DFT results

* bare NiAl(110), ordered monolayer of the thiol C18H38S (R-SH → RS* + ½ H2, R = octadecyl): BEEF-vdW on rev-vdW-DF2 geometries (remark: not checked against measurements; a small difference, which magnifies errors) reaction energy per additional molecule as coverage goes from 3.46 to 4.33 nm⁻² (negative if favourable) -2.4 eV
* amorphous InGaO_x (In/Ga = 2/1), O atom (bonded to 1 In and 2 Ga; to 2 In and 2 Ga without the defect; 2.53 Å from the defect) at interstitial H (charge -1; as H on metal; nearest metals In at 1.7 Å, In at 2.7 Å, In at 2.9 Å, In at 3.3 Å and In at 3.4 Å): HSE06 on r2SCAN geometries (remark: such values missed their lab check; a learned potential made the glass; usually not the lowest form at this charge; includes a lasting rearrangement of the glass) C_Q(¹⁷O) 6.59 MHz
* initially bare Ag(111), after adsorbing 3.5 H per nm², 0.86 nm² cell: r2SCAN+rVV10 (remark: from a provisional projection) mean hydrogen–silver ICOHP for added hydrogen bound to 3 silver atoms in a face-centered cubic hollow site -1.20 eV, average ICOBI-derived bond order between an added H atom in an fcc hollow and its 3 bonded Ag neighbors 0.18
* a-In–Ga–Zn–O with cation ratio In:Ga:Zn = 5:1:6, O atom (bonded to 2 In and 2 Zn; 3.06 Å from the defect) at an O vacancy holding one H (charge +1; as H on metal; the missing O was bonded to 4 Zn; nearest metals Zn at 1.9 Å, Zn at 1.9 Å, Zn at 1.9 Å, Zn at 2.2 Å and Ga at 3.4 Å): LAK on r2SCAN geometries (remark: such values missed their lab check; a learned potential made the glass; the sign means little, as η is near 1) C_Q(¹⁷O) -1.28 MHz